DFT results

When an O atom (bonded to 2 In and 1 Zn at 2.00 to 2.12 Å) in amorphous indium zinc oxide with an atomic In:Zn ratio of 1:3 (no defects, quench #3) is calculated with HSE06 on r2SCAN geometries (remark: such values missed their lab check; a learned potential made the glass), the electric quadrupole coupling constant C_Q of the O-17 nucleus is 4.29 MHz.
When the gas-phase dissociative electron attachment e⁻ + WF5(NEt2) → WF4(NEt2)⁻ + F is calculated with PBE0-D3(BJ)//ωB97X-D3(BJ) (remark: not checked against measurements), the thermochemical threshold at 0 K is 3.09 eV.